First-principles data

| formula | space group | case | theory | atomic volume [Å^3/atom] |
|---|---|---|---|---|
| Ir2RhAl3 | Cmmm, no. 65 | +1% biaxial strain in the (001) plane | SCAN+rVV10 | 13.1 |
| CaZn7O8 | P3m1, no. 156 | +0.75% biaxial strain in the (10-10) plane | r2SCAN | 12.5 |
| Cu2PS4 | I-42m, no. 121 | -1.2% biaxial strain in the (001) plane | r2SCAN+D3(BJ)-ATM | 18.7 |
| BaZnGa2Al | I-4m2, no. 119 | - | MS-PBEl | 22.4 |
| Na2AgAuF8 | Fmmm, no. 69 | - | LDA | 12.4 |
| YTi2Mn3 | P4/mmm, no. 123 | - | PBEsol | 14.8 |
| BiSbGeO5 | Cm, no. 8 | +1.6% uniaxial strain along [001] | r2SCAN | 14.7 |
| BaMgAuAg | R3m | - | r2SCAN | 27.7 |